DFT results

gaseous S(OEt)2
functional: PBE0-D3(BJ)
molecular dipole: 1.53 D
ε_HOMO: -6.22 eV
calculated HOMO-LUMO energy gap: 6.07 eV
ZPE: 373.5 kJ mol⁻¹
standard-state entropy at 298 K: 394 J/(mol K)
harmonic frequency of the mode with the highest IR intensity: 1062 cm⁻¹

wurtzite AlN [P63mc], P on Al's site, charge +1, spin 1/2, about Cs symmetry, nucleus: Al with 4 N at 1.86 to 1.93 Å, 3.15 Å from the atom with the most spin, mean of 2 alike
functional: DD-PBE0 on HSE06 geometries
remark: this charge is never the stable one
quadrupole coupling constant C_Q(²⁷Al): 5.43 MHz
spin density integrated over the atom's Voronoi cell: 0.015 electrons